DFT results

When the point defect O_S in molybdenite (molybdenum disulphide) in P63/mmc, hexagonal (2H stacking, cell parameters taken from experiment, defect charge 0) is calculated with r2SCAN, the q_Bader(Mo) averaged over 3 atoms 2.1 Å from the defect center is 1.39 e, the Bader effective charge of an individual S atom at a distance of 2.7 Å from the defect center is -0.61 e, the q_Bader(S) averaged over 5 atoms 3.1 Å from the defect center is -0.63 e, the Bader effective charge of an individual S atom at a distance of 3.2 Å from the defect center is -0.63 e, the q_Bader(Mo) averaged over 3 atoms 3.8 Å from the defect center is 1.26 e and the q_Bader(S) averaged over 2 atoms 4.0 Å from the defect center is -0.62 e.